Computed values

Calculations on orthorhombic ZnCd3Te3S (space group #25) (uniaxial [001] strain of -2%) with Stillinger-Weber (force field) yield a wavenumber of the lowest-lying optical phonon at the Brillouin zone centre (negative if imaginary) of 57.75 cm-1. Calculations on trigonal CdKSbCl6 (space group #149) (-3% biaxial strain parallel to (0001), zero out-of-plane strain) with r²SCAN yield a wavenumber of the lowest-lying optical phonon at the Brillouin zone centre (negative if imaginary) of 22.72 cm-1, an average electronic part of the relative permittivity of 3.197, a polarization-averaged long-wavelength refractive index of 1.788 and an optical birefringence (extraordinary minus ordinary) of -0.143. Calculations on tetragonal Ru3Sc2Ta (space group #123) with HSE yield a wavenumber of the lowest-lying optical phonon at the Brillouin zone centre (negative if imaginary) of 90.32 cm-1. With GGA-PBEsol, we obtain for tetragonal AgLi2SbS4 (space group #121) a wavenumber of the lowest-lying optical phonon at the Brillouin zone centre (negative if imaginary) of 50.04 cm-1, an average electronic part of the relative permittivity of 6.607 and a polarization-averaged long-wavelength refractive index of 2.571. Calculations on rhombohedral GaIn4As4Sb (space group #160) (at the lattice parameters of In4GaP4Sb) with GGA-PBEsol yield a wavenumber of the lowest-lying optical phonon at the Brillouin zone centre (negative if imaginary) of 17.87 cm-1. Calculations on RbNa2BN2 (space group I4/mmm) with GGA-PBEsol yield a wavenumber of the lowest-lying optical phonon at the Brillouin zone centre (negative if imaginary) of 77.46 cm-1, an average electronic part of the relative permittivity of 3.375, an average lattice thermal conductivity at 300 K of 2.834 W/mK, a lattice thermal conductivity perpendicular to the c axis at 300 K of 3.089 W/mK, a c-axis lattice thermal conductivity at 300 K of 2.326 W/mK and an average κL at 300 K (isotopically pure) of 2.835 W/mK. Calculations on tetragonal NbTi3C2N2 (space group #99) with PET-OMAD-S (machine-learned potential) yield a wavenumber of the lowest-lying optical phonon at the Brillouin zone centre (negative if imaginary) of 162.7 cm-1. With PET-OMAD-S (machine-learned potential), we obtain for tetragonal Al4CuRu3 (space group #123) a wavenumber of the lowest-lying optical phonon at the Brillouin zone centre (negative if imaginary) of 113.8 cm-1. With r²SCAN, we obtain for MgCuPd2 (space group P4/mmm) a wavenumber of the lowest-lying optical phonon at the Brillouin zone centre (negative if imaginary) of 93.63 cm-1. With r²SCAN, we obtain for cubic AlCuNiZr (space group #216) (biaxial ε∥ = -0.75%, (001) plane) a wavenumber of the lowest-lying optical phonon at the Brillouin zone centre (negative if imaginary) of 121.0 cm-1. Calculations on rhombohedral AuCuLaMg (space group #160) with PET-MAD-S 1.6 (machine-learned potential) yield a wavenumber of the lowest-lying optical phonon at the Brillouin zone centre (negative if imaginary) of 84.73 cm-1. Calculations on tetragonal AgLa5 (space group #123) (biaxial ε∥ = +3%, (110) plane) with PET-OMat-S (machine-learned potential) yield a wavenumber of the lowest-lying optical phonon at the Brillouin zone centre (negative if imaginary) of 37.57 cm-1. With PET-OMAD-S (machine-learned potential), we obtain for tetragonal MgF2 a wavenumber of the lowest-lying optical phonon at the Brillouin zone centre (negative if imaginary) of -38.71 cm-1. Calculations on tetragonal Fe2Mn4GeSi (space group #115) (pressure: 4 GPa) with PET-OMat-S (machine-learned potential) yield a wavenumber of the lowest-lying optical phonon at the Brillouin zone centre (negative if imaginary) of 155.8 cm-1. Calculations on monoclinic Sn2ZrSe6 (space group #12) (at the lattice parameters of ZrSn2S6) with r2SCAN+D3(BJ) yield a wavenumber of the lowest-lying optical phonon at the Brillouin zone centre (negative if imaginary) of 28.84 cm-1. Calculations on L10 CuAu (space group #123) with rVV10+SOC yield a wavenumber of the lowest-lying optical phonon at the Brillouin zone centre (negative if imaginary) of 136.8 cm-1.